CsRbNiO2 (Cmcm) by HSE06 -> mean distance from Rb to its 5 nearest neighbours 3.044 Å